Simulation summary

MoRhP (Pnma)
functional: r2SCAN
compression modulus: 254 GPa

NiTa2O6 (P42/mnm)
functional: PBE
compression modulus: 183 GPa